DFT results

With RPBE on rescaled r²SCAN geometries, we obtain for sulfur trapped by the platinum vacancy in cubic PtAl2 intermetallic [No. 225] (remark: not checked against measurements; the lowest interstitial has a host atom off its site, which may take a high barrier to reach; in the undisturbed crystal it would dissolve less, bind to vacancies much more strongly and perhaps move faster) a log10 of the vacancy-to-host-atom ratio at which half of the sulfur is trapped at 100 °C of -30.6, a log10 of the vacancy-to-host-atom ratio at which half of the sulfur is trapped at 400 °C of -17.0 and a log10 of the vacancy-to-host-atom ratio at which half of the sulfur is trapped at 800 °C of -10.7.
Calculations on vacancy-trapped sulfur in cubic Co [No. 225] (ferromagnetic) with r²SCAN on rescaled RPBE geometries (remark: not checked against measurements; it has a very soft mode at the vacancy, so its vibrations are rough; this functional tends to overestimate metals' moments) yield a log10 of the vacancy-to-host-atom ratio at which half of the sulfur is trapped at 100 °C of -50.9, a log10 of the vacancy-to-host-atom ratio at which half of the sulfur is trapped at 400 °C of -29.4 and a log10 of the vacancy-to-host-atom ratio at which half of the sulfur is trapped at 800 °C of -19.5.